Calculated properties

According to DFT-r2SCAN, tetragonal SiGe (P-4m2) has an onset of strong absorption (10 per μm) of 2.233 eV, a reflectance at 589 nm of 42.33 %, a refractive index at 589 nm of 4.714, an extinction coefficient at 589 nm of 0.205, a refractive index at 193 nm of 0.962 and an extinction coefficient at 193 nm of 2.779.

According to DFT-r2SCAN, tetragonal NbAlN (P4/nmm) has a density of 6.061 g/cm³, a mean distance to the nearest neighbour of 2.210 Å, a lattice constant a of 3.055 Å, a lattice constant c of 7.862 Å and a mean distance from the Al site to its first shell of neighbours of 2.218 Å.

According to DFT-PBEsol, L21 Ni2CuSn (+3% shear strain between [110] and [001]) has a calculated band gap of 0.00 eV.

According to DFT-HSE06, hexagonal CdAl2C (P63/mmc) (remark: doubtful: it includes the strain energy of another functional's geometry) has an energy of formation of 0.03 eV per atom.

At the DFT-PBEsol level, tetragonal Nb3MoRu2 (P4/mmm) (+0.75% uniaxial strain along [001]) (remark: doubtful: the k-mesh, or the interpolation on it, may be too coarse) shows a density of states within about 0.2 eV of the Fermi level of 0.784 states/eV per atom.

At the optB88-vdW level, rhombohedral Cu2Ge3Se5 (R-3m) (remark: doubtful: it includes the strain energy of another functional's geometry) shows an energy of formation of -0.17 eV per atom.

According to TM, trigonal Mg2PbCl6 (P-31m) (+3% biaxial strain in the (0001) plane) has a volume of 25.2 Å³ per atom.

At the DFT (LDA) level, rhombohedral CsScO2 (R-3m) (remark: doubtful: it includes the strain energy of another functional's geometry) shows an energy of formation of -2.97 eV per atom.

According to DFT-HSE06, a 2D slab of NbSe2Cl2 (-2% uniaxial strain in its plane, at right angles to a shortest lattice vector) has an ionization potential of 5.95 eV.

According to DFT-r2SCAN, Ti2GeSiO8 (I-4) has a lattice constant a of 4.637 Å, a lattice constant c of 10.25 Å, a density of 4.887 g/cm³ and a mean distance to the nearest neighbour of 1.761 Å.

According to DFT-PBEsol, monoclinic Y3GeS2 (C2/c) has a volume of 21.8 Å³ per atom.

According to DFT-r2SCAN, monoclinic ZrTiGeSi3 (C2) (+1.2% uniaxial strain along [001]) has a longest distance from Ge to its first shell of neighbours of 3.391 Å and a mean transverse strain of -0.250 %.

According to WC, tetragonal FePt2Ni (P4/mmm) (-1.5% biaxial strain in the (001) plane) has a density of states within about 0.2 eV of the Fermi level of 0.853 states/eV per atom, a mean Fermi velocity of 3.313 10⁵ m/s, a spin polarisation near the Fermi level of -54.88 % and a largest spin moment on one atom of 3.202 μB.

According to DFT-r2SCAN, Zr5C4O (R-3m) has an elastic constant C33 of 396.4 GPa, an elastic constant C44 of 146.3 GPa, a Poisson's ratio (Hill average) of 0.215, a longitudinal speed of sound in a polycrystal of 7.958 km/s, a transverse speed of sound in a polycrystal of 4.792 km/s and an elastic Debye temperature of 672.0 K.

According to DFT-PBEsol, monoclinic Co2AgNi5 (P2) (-0.75% biaxial strain in the (001) plane) has a volume of 11.1 Å³ per atom.

At the PET-OMat-S (machine-learned potential) level, tetragonal WRu4Al3 (I4/mmm) (remark: without LO-TO splitting) shows a top optical phonon of 363 cm⁻¹.

According to DFT-r2SCAN, a sheet of InSe (-0.8% uniaxial strain along a shortest lattice vector) has an electron affinity of 4.24 eV.

According to DFT-PBEsol, rhombohedral Mg2Rh3Pt (R-3m) (at 2.5 GPa) has a volume of 15.8 Å³ per atom.

At the DFT-PBEsol level, monoclinic In2Ga3P5 (Cm) (+2.4% uniaxial strain along [010]) shows a hole mass (harmonic mean over directions) of 0.181 m_e, an energy relative to the unstrained cell of 4.152 meV/atom and a uniaxial stress, positive in tension of 2.542 GPa.

According to OFR2, trigonal LaLiCu2Ni2 (P-3m1) (remark: doubtful: it includes the strain energy of another functional's geometry) has an energy of formation of -0.07 eV per atom.

At the DFT-HSE06 level, TlGaF6 (R-3) (+3% biaxial strain in the (0001) plane) shows a lattice constant a of 5.468 Å, a lattice constant c of 13.83 Å, a density of 5.399 g/cm³, a mean distance to the nearest neighbour of 1.933 Å, a shortest distance from Tl to its first shell of neighbours of 2.164 Å and a longest distance from Tl to its first shell of neighbours of 2.164 Å.

At the DFT-r2SCAN level, tetragonal Lu4CGa2 (I4/mmm) shows a volume of 21.9 Å³ per atom.

According to DFT-r2SCAN, Sn3In2Se3Te3 (C2/m) has a density of states within about 0.4 eV of the Fermi level of 0.337 states/eV per atom.

At the SevenNet-l3i5 (machine-learned potential) level, tetragonal LiNi2Al (P4/mmm) (remark: without LO-TO splitting) shows a top optical phonon of 492 cm⁻¹.

At the DFT-HSE06 level, Zr2NiSi3 (P63/mmc) shows a lowest optical phonon at the zone centre (negative if imaginary) of 110.1 cm⁻¹.

According to SevenNet-0 (machine-learned potential), tetragonal Eu2Zn7Al (P-4m2) has a shear modulus (Hill average) of 11.92 GPa, a Young's modulus (Hill average) of 33.21 GPa, an elastic constant C11 of 58.74 GPa, an elastic constant C12 of 41.34 GPa, an elastic constant C13 of 50.75 GPa and an elastic constant C33 of 78.27 GPa.

At the DFT (LDA) level, trigonal NiRe2O8 (nickel perrhenate) (P-3) (spins parallel) shows a net moment of 0.18 μB per atom.

At the DFT-HSE06 level, tetragonal FePt2 (I41/amd) (spins ferromagnetic) shows a net moment of 1.40 μB per atom.

According to B1WC, In3P2As (P-4m2) (P-4m2 order with 44% unlike pairs) has a calculated band gap of 0.97 eV.

According to SevenNet-0 (machine-learned potential), tetragonal HfNbMn2 (P4/mmm) has an elastic constant C11 of 298.5 GPa, an elastic constant C12 of 150.0 GPa, an elastic constant C13 of 136.6 GPa, an elastic constant C33 of 291.1 GPa and an elastic constant C44 of 0.67 GPa.

At the DSH level, monoclinic C6H18SSi2 (C2/c) (at 2 GPa) shows a calculated band gap of 8.25 eV.

At the DFT-PBEsol level, RuCoCuAl (P4mm) shows a lowest optical phonon at the zone centre (negative if imaginary) of 180.3 cm⁻¹.